Formula & System & Functional & Remark & Log10 of the forward rate constant in s⁻¹ (200 °C, per site at unit coverages) & Log10 of the forward rate constant in s⁻¹ (300 °C, per site at unit coverages) & Log10 of the forward rate constant in s⁻¹ (400 °C, per site at unit coverages) \\
\hline
the reaction Ru(EtCp)2* + H* → Ru(EtCp)* + EtCpH* on Ru(0001) precovered with 5.0 H per nm² & 1.59 nm² cell, EtCpH: 1-ethylcyclopentadiene & harmonic transition-state theory on rev-vdW-DF2 & this method missed its lab check on clean surfaces' barriers; the search may have missed a lower arrangement of the layer; only an estimate, as no saddle converged; may be too fast, as any rise to the separated fragments isn't counted & -7.8 & -4.2 & -1.7 \\